Calculated properties

## SnMgO2 (P4mm), at 2 GPa
LDA results
volume: 15.3 Å³/atom

## Mg3Zn5SSe7 (Pm, No. 6), (010) biaxial strain, ε = +3%
PBEsol+D3(BJ) results
calculated smallest direct gap: 1.159 eV